DFT results

| Compound | Case | Theory | Remark | Result |
|---|---|---|---|---|
| the aqueous cleavage of the Zr-O bond of Zr(OH)3-OZr(OH)3 (a cluster model of ZrO2) by HBr | 3 further explicit waters, etchant at 1 mol/L, its parts already together, a path on which the metal first binds the new group | ωB97M-V/SMD//B3LYP-D4 | this method missed its lab check; the metal has fewer neighbors than in many solids, so may react far more easily than its film; the metal may hold too few waters; ωB97M-V's barriers on metals are below measured ones; forms with a further bridge, which can be much lower, were left out | Gibbs energy barrier at 25 °C (largest rise from the reactants or any minimum reached first) 53.8 kJ/mol; log10 of the Eyring rate per bond in s⁻¹ (25 °C, 1 mol/L of preassociated etchant) 3.4 |
| the reaction Al(N(CH3)2)(acac)* → Al(acac)* + N(CH3)2* on Al/Sc-terminated Al3Sc(111) | acac: acetylacetonate | r2SCAN+rVV10//rev-vdW-DF2 | this method puts whole depositions too far uphill | reaction energy (each species adsorbed separately) 0.58 eV |